DFT results

According to r2SCAN+rVV10, C₇H₈AuBrN₂ in P-1, No. 2 has a C44 of 7.6 GPa, a C55 of 10.1 GPa, a C66 of 3.9 GPa, a C14 of 1.7 GPa, a C15 of 0.2 GPa and a C16 of 1.3 GPa.
At the r2SCAN level, Co₃Hf₂Sc in P4/mmm, No. 123 shows a calculated band gap in the presence of spin-orbit coupling of 0.00 eV.
According to r2SCAN+rVV10, AuKGeS₃ in P2₁/c, No. 14 has a distance to the convex hull of 0.0 meV atom⁻¹, a cohesion energy of 3.71 eV per atom, a volumetric mass density of 4.52 g/cm^3 and an energy of formation including the spin-orbit interaction of -0.703 eV per atom.
At the r2SCAN+U+rVV10 level, RbMnAsCl6 in P312 shows a largest sphere-integrated spin magnetic moment of 4.49 μ_B.
According to r2SCAN, Fe₂VTa in P4/mmm, No. 123 (remark: metallic, and in good metals electrons carry most of the heat) has a ratio of bulk modulus to shear modulus of 2.05, a P-wave velocity V_P of 4.75 km s⁻¹, a speed of sound (transverse waves) of 2.58 km s⁻¹, a mean acoustic wave velocity of 2.88 km s⁻¹, a characteristic Debye temperature Θ of 360 K and a minimal lattice thermal conductivity (k_min) of 0.97 W/m·K.
At the r2SCAN level, Ir2VGa in I4/mmm shows a DOS at the Fermi level (SOC included) of 0.59 per eV per atom.
At the r2SCAN level, GaHfSc₂ in P4/mmm, No. 123 shows a volume of 21.0 Å3/atom.
At the r2SCAN+U+rVV10 level, NiFe2Cl8 in C2/m shows a d_NN(Fe–Cl) of 2.15 Å and a d_NN(Ni–Cl) of 2.41 Å.
According to r2SCAN, GaFeHf₂ in P4/mmm, No. 123 has a Hf 5d contribution to N(E_F) in states per eV per Hf atom of 0.51, a Fe 3d contribution to N(E_F) in states per eV per Fe atom of 0.37, a Ga 4s contribution to N(E_F) in states per eV per Ga atom of 0.019 and a Ga 4p contribution to N(E_F) in states per eV per Ga atom of 0.16.
At the r2SCAN+rVV10 level, BaSb₂S₄ in Cc, No. 9 shows an electron m* (∥ b) of 0.75 m_e, an electron effective mass m* along a direction tilted 12° from the reciprocal axis a* of 0.89 m_e and an effective mass of electrons at an angle of 12° to the crystallographic c axis of 1.2 m_e.
At the r2SCAN+U level, W₂GdFrO₈ in C2/c, No. 15 shows an oxygen 2p occupation number per atom of 4.9 and an oxygen 2p band centre (filled states only, valence band top at zero) of -2.12 eV.
According to r2SCAN+rVV10, PuK₆Br₈ in R-3, No. 148 has a site-resolved magnetic moment (Pu) of 5.55 μ_B.
At the r2SCAN level, Pt₂ZrMgSb₂ in I-42d, No. 122 shows a zirconium 4d occupation number per atom of 3.0, a zirconium 4d band centre (filled states only, valence band top at zero) of -3.12 eV, a platinum 5d occupation number per atom of 9.1, a platinum 5d band centre (filled states only, valence band top at zero) of -4.36 eV, an antimony 5s occupation number per atom of 1.6 and an antimony 5s band centre (filled states only, valence band top at zero) of -10.42 eV.
According to r2SCAN, YbNi4Au in F-43m has a volume of 13.6 Å3/atom.
According to r2SCAN, AcYO₂S in P4mm, No. 99 has an in-plane (ab) electron effective mass of 0.80 m_e and an electron effective mass along [001] of 1.4 m_e.
At the r2SCAN level, PtIrSi₄ in I4₁/amd, No. 141 shows a G-modulus of 37.7 GPa, an elastic modulus of 106 GPa, a Poisson's ratio of 0.40, a volumetric mass density of 8.88 g/cm^3, a bulk modulus of 184 GPa and a universal elastic anisotropy index of 1.5.